Task: estimate the PW91 result for Ge1 Mo1 Si3 W1 (P4mm).
Answer: density of states within about 0.2 eV of the Fermi energy 0.121 states/eV per atom